Simulation summary

PtRu2 in I4/mmm was studied in HSE03+SOC, where its density of states within about 0.2 eV of the Fermi level equals 0.723 states/eV per atom and its mean Fermi velocity equals 6.184 10⁵ m/s. Ag2BaCaSn2 in Imm2 (-0.75% (100) biaxial strain) was studied in GGA-PBEsol, where its density of states within about 0.2 eV of the Fermi level equals 0.362 states/eV per atom, its energy relative to the unstrained cell equals 0.694 meV/atom and its mean in-plane stress, positive in tension equals -0.580 GPa. Within PET-OMat-S (machine-learned potential), Ru3W5 in Cmmm is found to have a volume of 15.4 Å³/atom. Within r²SCAN, GeMoO2 in C2/m (-1% (010) biaxial strain) is found to have a longest distance from Mo to its first shell of neighbours of 2.100 Å and a strain normal to the (010) plane of 0.726 %.